amorphous InGaZnO4 (cooled at 3 K/ps), In atom (bonded to 6 O at 2.11 to 2.45 Å), defect-free, quenched sample 8 / HSE06 on r2SCAN geometries (remark: such values missed their lab check, which had only other elements; a learned potential made the glass) / ¹¹⁵In NMR quadrupolar coupling parameter C_Q 241 MHz
amorphous oxide with a metal composition of In:Ga:Zn = 4:2:3, In atom (bonded to 6 O; 2.81 Å from the defect) at interstitial H (charge -1; as a hydroxyl; nearest metals Zn at 2.3 Å, Zn at 2.5 Å, Zn at 2.7 Å, In at 2.7 Å and In at 2.8 Å) / HSE06 on r2SCAN geometries (remark: such values missed their lab check, which had only other elements; a learned potential made the glass; it may ionize in a larger cell; metals trap two of the electrons, and in HSE06 such forms are almost never as stable as charge +1) / ¹¹⁵In NMR quadrupolar coupling parameter C_Q 200 MHz
amorphous oxide with a metal composition of In:Ga:Zn = 2:1:1, In atom (bonded to 6 O; 3.78 Å from the defect) at an O vacancy holding two H (charge 0; as two H on metals; the missing O was bonded to 1 In, 1 Ga and 1 Zn; nearest metals Zn at 1.5 Å, Ga at 2.0 Å, In at 2.2 Å, Ga at 2.8 Å and Zn at 3.7 Å) / r²SCAN (remark: such values missed their lab check, which had only other elements; a learned potential made the glass) / ¹¹⁵In NMR quadrupolar coupling parameter C_Q 149 MHz / asymmetry parameter η of the electric field gradient tensor 0.66